Formula, System, Method, Remark, Electron-impact ionisation rate coefficient for Maxwellian electrons at kT = 2 eV [m³/s], Electron-impact ionisation rate coefficient for Maxwellian electrons at kT = 3 eV [m³/s], Electron-impact ionisation rate coefficient for Maxwellian electrons at kT = 5 eV [m³/s], Electron-impact ionisation rate coefficient for Maxwellian electrons at kT = 10 eV [m³/s]
gaseous OsO, name: osmium monoxide, binary-encounter-Bethe (BEB) theory on G0W0 levels//ωB97X-D3(BJ), not checked against measurements; a ground state's spin is unsure; spin-contaminated; lacks the spin-orbit correction, 5.6e-16, 3.5e-15, 1.7e-14, 7.1e-14
gaseous Sb(SMe)3, name: tris(methanethiolato)antimony, binary-encounter-Bethe (BEB) theory on G0W0 levels//ωB97X-D3(BJ), not checked against measurements, 1.4e-15, 9.5e-15, 5.1e-14, 2.3e-13
gaseous MoCpMe(CO)3, name: tricarbonyl(cyclopentadienyl)(methyl)molybdenum, binary-encounter-Bethe (BEB) theory on G0W0 levels//ωB97X-D3(BJ), not checked against measurements, 1.3e-15, 8.2e-15, 4.5e-14, 2.1e-13
gaseous OsS2, name: osmium disulfide, binary-encounter-Bethe (BEB) theory on G0W0 levels//ωB97X-D3(BJ), not checked against measurements, 6.9e-16, 4.8e-15, 2.7e-14, 1.2e-13
gaseous VH(OEt)3, name: triethoxohydridovanadium, binary-encounter-Bethe (BEB) theory on Hartree-Fock orbitals with an ωB97M-V threshold, not checked against measurements, 3.7e-16, 3.1e-15, 2.3e-14, 1.4e-13
gaseous PdCp2, name: bis(cyclopentadienyl)palladium, binary-encounter-Bethe (BEB) theory on Hartree-Fock orbitals with an ωB97M-V threshold, not checked against measurements; a ground state's spin is unsure, 2e-15, 1e-14, 4.7e-14, 2e-13
gaseous W(CO)(PH3), name: carbonyl(phosphine)tungsten, binary-encounter-Bethe (BEB) theory on G0W0 levels//ωB97X-D3(BJ), not checked against measurements, 2.6e-15, 1.2e-14, 4.6e-14, 1.6e-13
gaseous GaH2(NEt2), name: (diethylamido)dihydridogallium, binary-encounter-Bethe (BEB) theory on G0W0 levels//ωB97X-D3(BJ), not checked against measurements, 5e-16, 3.8e-15, 2.4e-14, 1.3e-13
gaseous Rh(cod), "name: (1,5-cyclooctadiene)rhodium", binary-encounter-Bethe (BEB) theory on G0W0 levels//ωB97X-D3(BJ), not checked against measurements, 2.6e-15, 1.3e-14, 6.2e-14, 2.6e-13
gaseous V(NMe2)4, name: tetrakis(dimethylamido)vanadium, binary-encounter-Bethe (BEB) theory on G0W0 levels//ωB97X-D3(BJ), not checked against measurements, 1.9e-15, 1.1e-14, 6.3e-14, 3e-13
gaseous NbBr4, name: niobium tetrabromide, binary-encounter-Bethe (BEB) theory on G0W0 levels//ωB97X-D3(BJ), not checked against measurements, 7.7e-16, 6.1e-15, 3.7e-14, 1.8e-13
gaseous As(CF3)2, name: bis(trifluoromethyl)arsenic, binary-encounter-Bethe (BEB) theory on G0W0 levels//ωB97X-D3(BJ), not checked against measurements, 1.1e-16, 1.1e-15, 9.3e-15, 6.2e-14